compound, symmetry, case, method, remark, result
PdCuAl2, P4/mmm, -, DFT (PBEsol), -, density of states within about 0.2 eV of the Fermi level 0.200 states/eV per atom; mean Fermi velocity 11.40 10⁵ m/s; shear modulus (Hill average) 52.37 GPa; Young's modulus (Hill average) 141.0 GPa; elastic constant C11 254.7 GPa; elastic constant C12 61.43 GPa
Nb4C2SeSTe2, Cm, under biaxial strain of +1% in the (100) plane, HSE06+D3(BJ), doubtful, density of states within about 0.2 eV of the Fermi level 0.115 states/eV per atom
Al3AgLa3Ge2, P-62m, -, HISS+SOC, -, density of states within about 0.2 eV of the Fermi level 0.391 states/eV per atom
RuW2Mo3, P4/mmm, -, optB88-vdW, -, density of states within about 0.2 eV of the Fermi level 1.005 states/eV per atom
Ni2CaB2, C2/c, -, r2SCAN meta-GGA, -, density of states within about 0.2 eV of the Fermi level 0.235 states/eV per atom
PtCoSe4, P2/m, "ε_[010] = -1.5%, uniaxial", rVV10, -, "density of states within about 0.2 eV of the Fermi level 0.402 states/eV per atom; energy relative to the unstrained cell 1.724 meV/atom; uniaxial stress, positive in tension -1.738 GPa"
FePdOTe, P4/nmm, -, DFT (PBEsol), -, density of states within about 0.2 eV of the Fermi level 0.797 states/eV per atom; spin polarisation near the Fermi level -37.90 %; largest spin moment on one atom 2.724 μB
SnGe, P3m1, pressure: 1.5 GPa, DFT (PBEsol), -, density of states within about 0.2 eV of the Fermi level 0.150 states/eV per atom
Ca2PtInN, P4/mmm, -, mBEEF, -, density of states within about 0.2 eV of the Fermi level 0.574 states/eV per atom
Nb4V, R-3m, -, r²SCAN+SOC, -, density of states within about 0.2 eV of the Fermi level 1.535 states/eV per atom
Ag4PdCa, F-43m, -, r2SCAN meta-GGA, -, "density of states within about 0.2 eV of the Fermi level 0.258 states/eV per atom; Drude plasma energy (mean over directions) 5.365 eV; resistivity times mean free path, ρλ (mean over directions) 15.32 10⁻¹⁶ Ω m²"
Al3Pt4Ti, I4/mmm, -, r2SCAN meta-GGA, -, density of states within about 0.2 eV of the Fermi level 0.420 states/eV per atom
AgTaCu2, P-6m2, -, HSE06 hybrid DFT, -, density of states within about 0.2 eV of the Fermi level 0.436 states/eV per atom; mean Fermi velocity 6.214 10⁵ m/s
Zn2Rh3Sb, P-3m1, -, r²SCAN+D3(BJ)-ATM+SOC, -, density of states within about 0.2 eV of the Fermi level 0.519 states/eV per atom
Pt3RhCa2, R-3m, -, WC, -, density of states within about 0.2 eV of the Fermi level 0.420 states/eV per atom
InPtMg, I4mm, -, WC, -, density of states within about 0.2 eV of the Fermi level 0.284 states/eV per atom; mean Fermi velocity 9.036 10⁵ m/s